Simulation summary

With LAK on r2SCAN+rVV10 geometries, we obtain for N-doped 2H-MoTe2 (P63/mmc) with 1% of Te sites substituted (2.6×10²⁰ cm⁻³) (bulk layered crystal, periodic array of neutral dopants, at the undoped r2SCAN+rVV10 lattice, no spin-orbit coupling) (remark: not checked against measurements) a net magnetisation per impurity atom of 0.99 μB, a site-projected magnetic moment of N of 0.14 μB and a contribution of N's neighbours to the magnetic moment of -0.15 μB. With LAK on r2SCAN+rVV10 geometries, we obtain for HfS2, P-3m1 phase, with 2.08% of Hf replaced by Ta (3.1 × 10^20 cm^-3) (bulk layered crystal, periodic array of neutral dopants, at the undoped r2SCAN+rVV10 lattice, no spin-orbit coupling) (remark: not checked against measurements; its carriers are neither clearly free nor bound) a net magnetisation per impurity atom of 0.93 μB, a site-projected magnetic moment of Ta of 0.33 μB and a contribution of Ta's neighbours to the magnetic moment of 0.00 μB. Calculations on BAs (F-43m) with O on 3.12% of the As sites (1.1×10²¹ cm⁻³) (periodic array of neutral dopants, at the undoped r2SCAN lattice, site symmetry mm2, no spin-orbit coupling) with LAK on r2SCAN geometries (remark: not checked against measurements; another form is close in energy, and other methods may prefer it) yield a net magnetisation per impurity atom of 1 μB, a site-projected magnetic moment of O of 0.03 μB and a contribution of O's neighbours to the magnetic moment of 0.41 μB. With HSE06 on r2SCAN geometries, we obtain for SiGe (F-43m) with Mn on 6.25% of the Si sites (1.5×10²¹ cm⁻³) (ordered alloy, periodic array of neutral dopants, at the undoped r2SCAN lattice, no spin-orbit coupling) (remark: not checked against measurements; unreliable, as the coarse k-mesh may polarize the carriers falsely; its carriers are neither clearly free nor bound) a net magnetisation per impurity atom of 3 μB, a site-projected magnetic moment of Mn of 4.00 μB and a contribution of Mn's neighbours to the magnetic moment of -0.57 μB.